Calculated properties

Within DD-r2SCAN + one-dimensional multiphonon theory with HSE06 coupling, the N_i defect in β-Ga2O3 (total spin moment of 1 μB in the 0 charge state and 0 μB in the -1 charge state, with a metastable structure in the -1 charge state) (remark: such values missed their lab check badly, and real capture can be far faster) is found to have a σn(T = 300 K) for direct multiphonon capture of an electron at a defect of charge 0 of 2.3e-16 cm².

Interstitial Ir in diamond cubic Si [Fd-3m] (net spin 1 μB at charge 0 and 0 μB at charge -1) was studied in HSE06 + one-dimensional multiphonon theory (remark: from an extrapolated curve; other routes probably dominate; such values missed their lab check badly, and real capture can be far faster), where its hole capture cross-section σp at 300 K via direct multiphonon emission, defect charge q = -1 before capture equals 3.3e-18 cm², its hole capture cross-section σp at 150 K via direct multiphonon emission, defect charge q = -1 before capture equals 2.1e-21 cm², its hole capture cross-section σp at 450 K via direct multiphonon emission, defect charge q = -1 before capture equals 8.3e-17 cm², its Cp (300 K, direct multiphonon capture, defect charge q = -1 before capture) equals 5.2e-11 cm³/s and its thermal activation energy of σp near 300 K, hole capture by the defect in charge state -1 equals 0.24 eV.

Within HISS + one-dimensional multiphonon theory with HSE06 coupling, the (Va_O + Va_O) complex in ZnGaInO4 [P2/m, No. 10] (ordered cations, at the O sites with nearest neighbours 1 Ga + 3 In (d_avg = 2.15 Å) and 1 Ga + 3 In (d_avg = 2.15 Å), spin moment 1 μB in the +3 charge state and 0 μB in the +2 charge state) (remark: one charge is never the lowest (negative U); an unsure charge correction; other routes probably dominate; the repulsion is overstated; depends on where the coupling is taken; such values missed their lab check badly, and real capture can be far faster) is found to have a hole capture cross-section σp at 300 K via direct multiphonon emission, defect charge q = +2 before capture of 1.4e-24 cm².

The Ti_i defect in monoclinic HfO2 (total magnetic moment 0 μB for q = +2 and 1 μB for q = +1) was studied in DD-r2SCAN + one-dimensional multiphonon theory with HSE06 coupling (remark: the spin is unsure; a lower electronic state was found; from an extrapolated curve; other routes probably dominate; depends on where the coupling is taken; such values missed their lab check badly, and real capture can be far faster), where its σn(T = 300 K) for direct multiphonon capture of an electron at a defect of charge +2 equals 1.1e-20 cm².

Within DD-r2SCAN + one-dimensional multiphonon theory with HSE06 coupling, the Va_N defect in beta-Si3N4 [P6_3/m, No. 176] (N site type: 3 × Si at mean 1.74 Å, spin polarization 1 μB at q = -2 and 0 μB at q = -3) (remark: a lower electronic state was found; the repulsion is overstated; such values missed their lab check badly, and real capture can be far faster) is found to have a σn(T = 300 K) for direct multiphonon capture of an electron at a defect of charge -2 of 1.3e-20 cm².

Within DD-r2SCAN + one-dimensional multiphonon theory with HSE06 coupling, the Si_N defect in GaN (total magnetic moment 0 μB for q = +5 and 1 μB for q = +4) (remark: it has rearranged away from the named sites; one charge is never the lowest (negative U); the same atoms are lower as another defect; an unsure charge correction; the carrier changes its orbital on the way; the repulsion is overstated; such values missed their lab check badly, and real capture can be far faster) is found to have a hole capture cross-section σp at 300 K via direct multiphonon emission, defect charge q = +4 before capture of 4.7e-22 cm².

B on Ge's site next to a vacancy of Si in zinc-blende SiGe [F-43m] (an ordered alloy, net spin 2 μB at charge -1 and 1 μB at charge -2) was studied in DD-r2SCAN + one-dimensional multiphonon theory with HSE06 coupling (remark: the spin is unsure; the pair isn't bound at some charges; the carrier changes its orbital on the way; from an extrapolated curve; such values missed their lab check badly, and real capture can be far faster), where its σn(T = 300 K) for direct multiphonon capture of an electron at a defect of charge -1 equals 1.3e-16 cm².

Within DD-r2SCAN + one-dimensional multiphonon theory with HSE06 coupling, the P_Ga defect in GaAs (total magnetic moment 0 μB for q = +2 and 1 μB for q = +1) (remark: from an extrapolated curve; other routes probably dominate; such values missed their lab check badly, and real capture can be far faster) is found to have a σn(T = 300 K) for direct multiphonon capture of an electron at a defect of charge +2 of 4.3e-18 cm².